Q: What does LDA give for orthorhombic Ir2Sr3BaO8 [Amm2] (remark: doubtful: it includes the strain energy of another functional's geometry)?
A: The energy of mixing from Ba2IrO4 and Sr2IrO4 in the I4/mmm structure is 6.591 meV/atom.